Simulation summary

Formula, Space group, System, Functional, Remark, Phononic thermal conductivity at room temperature with 1 × 10¹⁷ defects per cubic centimeter [W m-1 K-1], Lattice thermal conductivity at room temperature for a defect concentration of 1 × 10¹⁸ cm⁻³ [W m-1 K-1], κL at room temperature with 1 × 10¹⁹ defects/cm³ [W m-1 K-1], "Lattice thermal conductivity κL (300 K, 1e20 defects/cm³) [W m-1 K-1]"
3C-SiC, F-43m, "Pt on C's site, neutral", HSE06 (partly with r²SCAN force constants) + T-matrix and Boltzmann transport, "the same calculation in r2SCAN missed its lab check; from a small supercell, whose images affect the defect strongly", 536, 504, 373, 149